When BiRu3O6 (R3) is calculated with r2SCAN, the cell parameter a is 5.537 angstrom and the lattice constant c is 12.99 angstrom.
When Ca_Zn in spinel zinc gallium oxide (1 out of 8) is calculated with r2SCAN, the cell parameter a is 8.374 angstrom, the mean dopant-site bond length (CN = 4) is 2.140 angstrom and the volumetric strain based on volume per atom is 1.665 %.
When Ru_Zn (site 5 of 8) in zinc(II) sulfide (P3m1, no. 156) (1 out of 24) is calculated with r2SCAN, the cell parameter a is 3.804 angstrom, the lattice constant c is 25.02 angstrom, the mean dopant-site bond length (CN = 4) is 2.346 angstrom and the volumetric strain based on volume per atom is 0.097 %.
We ran r2SCAN on Au_Ru in LaRu2Ga2 (I4/mmm, no. 139) (1 out of 10) and found that its cell parameter a is 4.440 angstrom, its lattice constant c is 9.621 angstrom, its mean dopant-site bond length (CN = 4) is 2.577 angstrom and its volumetric strain based on volume per atom is 0.723 %.